Computed values

At the hybrid DFT (HSE06) level, As2 Cu6 La1 (P4/mmm) (remark: doubtful: it includes the strain energy of another functional's geometry) shows an energy of formation of -0.42 eV per atom. At the DFT (LDA) level, low-temperature orthorhombic La₂NiO₄ (remark: doubtful: it includes the strain energy of another functional's geometry) shows an energy of formation of -2.86 eV per atom.